DFT results

SrNi2Si2N [#139], (100) surface, film thickness 3.8 Å by PBEsol+DMFT => maximum PM-phase persistent d-shell moment 0.044 μB, largest instantaneous d-electron local moment 0.945 μB, quasiparticle mass renormalization 1.109
Hf2TiCrN4 [#119] by PBEsol+DMFT => maximum PM-phase persistent d-shell moment 2.764 μB, largest instantaneous d-electron local moment 3.073 μB
NiAl2O4 [#141], Pt(Al), 1 out of 8 by PBEsol+DMFT => maximum PM-phase persistent d-shell moment 1.914 μB, largest instantaneous d-electron local moment 1.940 μB
RuNi5Cu2 [Immm] by PBEsol+DMFT => maximum PM-phase persistent d-shell moment 0.465 μB, largest instantaneous d-electron local moment 1.582 μB, quasiparticle mass renormalization 1.765
Ba2CoN2 [C2/m], (010) surface, 5.6 Å film by PBEsol+DMFT => maximum PM-phase persistent d-shell moment 1.388 μB, largest instantaneous d-electron local moment 1.929 μB, quasiparticle mass renormalization 2.863
Mn3FeB4 [#6] by PBEsol+DMFT => maximum PM-phase persistent d-shell moment 1.162 μB, largest instantaneous d-electron local moment 2.185 μB
CuAgRhI6 [#146] by PBEsol+DMFT => maximum PM-phase persistent d-shell moment 0.058 μB, largest instantaneous d-electron local moment 1.141 μB, quasiparticle mass renormalization 1.009
Mg2VI6 [P-31m], sheet, 1 layer by PBEsol+DMFT => maximum PM-phase persistent d-shell moment 3.016 μB, largest instantaneous d-electron local moment 3.103 μB
Cu4MnTeSe3 [#8] by PBEsol+DMFT => maximum PM-phase persistent d-shell moment 3.794 μB, largest instantaneous d-electron local moment 3.921 μB
VS [#187] by PBEsol+DMFT => maximum PM-phase persistent d-shell moment 0.308 μB, largest instantaneous d-electron local moment 1.902 μB
FeCo4Ni8 [#12] by PBEsol+DMFT => maximum PM-phase persistent d-shell moment 2.220 μB, largest instantaneous d-electron local moment 2.571 μB
Cu3Au-type CrPt3, Sb(Cr), 1 out of 8 by PBEsol+DMFT => maximum PM-phase persistent d-shell moment 3.698 μB, largest instantaneous d-electron local moment 3.902 μB
L12 CoPt3, Co-site vanadium, 1 out of 8 by PBEsol+DMFT => maximum PM-phase persistent d-shell moment 1.709 μB, largest instantaneous d-electron local moment 1.954 μB
CsLiMnTe2 [I-4m2], neutral Mn vacancy, 45-atom cell by PBEsol+DMFT (remark: not the ground state) => maximum PM-phase persistent d-shell moment 4.777 μB, largest instantaneous d-electron local moment 4.802 μB
Y2CoNi3Si2Ge2 [#24] by PBEsol+DMFT => maximum PM-phase persistent d-shell moment 0.412 μB, largest instantaneous d-electron local moment 1.447 μB, quasiparticle mass renormalization 1.376
ScCuZnAl [F-43m], Ti substituting for Sc, 1 in 8 by PBEsol+DMFT => maximum PM-phase persistent d-shell moment 0.163 μB, largest instantaneous d-electron local moment 1.692 μB
YFeF6 [#225], (001) surface, film thickness 8.2 Å by PBEsol+DMFT => maximum PM-phase persistent d-shell moment 4.806 μB, largest instantaneous d-electron local moment 4.824 μB
Co2FeAl [#225], Au(Al), 1 out of 8 by PBEsol+DMFT => maximum PM-phase persistent d-shell moment 2.597 μB, largest instantaneous d-electron local moment 2.799 μB
Ti4Pt4GeSi3 [I-42m] by PBEsol+DMFT => maximum PM-phase persistent d-shell moment 0.032 μB, largest instantaneous d-electron local moment 1.575 μB
AlB2-type MnB2 [#191], Zn(Mn), 1 out of 8 by PBEsol+DMFT => maximum PM-phase persistent d-shell moment 2.357 μB, largest instantaneous d-electron local moment 2.872 μB
TiVN [#14] by PBEsol+DMFT => maximum PM-phase persistent d-shell moment 0.131 μB, largest instantaneous d-electron local moment 1.849 μB, quasiparticle mass renormalization 1.248
MgHfFe4 [#216], Mn(Fe), 1 out of 16 by PBEsol+DMFT => maximum PM-phase persistent d-shell moment 1.350 μB, largest instantaneous d-electron local moment 2.377 μB
Ti2Mn4Al3 [#164] by PBEsol+DMFT => maximum PM-phase persistent d-shell moment 1.222 μB, largest instantaneous d-electron local moment 2.233 μB
Y2CoNiB2N2 [#115], V(Ni)×, 32 atoms/cell by PBEsol+DMFT => maximum PM-phase persistent d-shell moment 0.130 μB, largest instantaneous d-electron local moment 1.429 μB